DFT results

Crystal  Symmetry  Case  Theory  Result
AlGeI  Cmcm  -  r2SCAN+rVV10  calculated 1L band gap 0.74 eV; calculated monolayer band gap with spin-orbit coupling 0.73 eV
NbS$_{2}$  R3m  layer: kind 1 of 3  HSE  calculated 1L band gap 0.69 eV
PbCd$_{2}$Br$_{6}$  C2/m  -  r2SCAN+rVV10  calculated 1L band gap 3.72 eV; calculated E$_{g}$,dir (monolayer) 3.89 eV; calculated monolayer band gap with spin-orbit coupling 3.32 eV
AsPO$_{4}$  Pnma  -  HSE  calculated 1L band gap 6.25 eV
Pb$_{2}$ZnO$_{2}$Br$_{2}$  C2/m  -  HSE  calculated 1L band gap 3.94 eV
InSeBr  C2/m  -  HSE  calculated 1L band gap 3.21 eV
Ca2Bi2Se5  P-3m1  -  r2SCAN+rVV10  calculated 1L band gap 1.75 eV; calculated E$_{g}$,dir (monolayer) 2.03 eV; calculated monolayer band gap with spin-orbit coupling 1.08 eV
Bi2MoO4(TeO3)2  C2/c  -  r2SCAN+rVV10  calculated 1L band gap 3.02 eV; calculated monolayer band gap with spin-orbit coupling 2.87 eV
TaS$_{2}$Br$_{2}$  P$\bar{1}$  -  HSE  calculated 1L band gap 2.61 eV
P$_{2}$Se$_{3}$  P2$_{1}$/c  -  r2SCAN+rVV10  calculated 1L band gap 2.25 eV; calculated E$_{g}$,dir (monolayer) 2.37 eV
Ac$_{2}$GeI$_{2}$  R$\bar{3}$m  -  HSE  calculated 1L band gap 0.90 eV
NaH2SI  Pmma  -  HSE  calculated 1L band gap 4.25 eV
Y$_{2}$Te$_{5}$O$_{13}$  P$\bar{1}$  -  r2SCAN+rVV10  calculated 1L band gap 3.58 eV; calculated E$_{g}$,dir (monolayer) 3.61 eV; calculated monolayer band gap with spin-orbit coupling 3.53 eV
BS  R3m  -  r2SCAN+rVV10  calculated 1L band gap 3.13 eV; calculated E$_{g}$,dir (monolayer) 3.78 eV
BeSe  P$\bar{3}$m1  -  HSE  calculated 1L band gap 3.96 eV
Mg$_{2}$Al$_{2}$Se$_{3}$S$_{2}$  P$\bar{3}$m1  -  HSE  calculated 1L band gap 2.49 eV
AuTiF$_{6}$  C2/m  -  HSE  calculated 1L band gap 3.00 eV
C2H8Li2N10O3  P-1  -  HSE  calculated 1L band gap 5.31 eV
Ba$_{3}$Au  Cmcm  -  r2SCAN+rVV10  calculated 1L band gap 0.00 eV
In4(P2S6)3  P21/c  -  HSE  calculated 1L band gap 2.75 eV
PbHI3  P-1  -  HSE  calculated 1L band gap 2.84 eV
Bi$_{2}$Se$_{2}$S  R3m  -  r2SCAN+rVV10  calculated 1L band gap 1.33 eV; calculated E$_{g}$,dir (monolayer) 1.71 eV; calculated monolayer band gap with spin-orbit coupling 0.69 eV
CuBr  P4/nmm  -  HSE  calculated 1L band gap 3.21 eV
SrAgTeI  R-3m  -  r2SCAN+rVV10  calculated 1L band gap 2.28 eV; calculated monolayer band gap with spin-orbit coupling 2.08 eV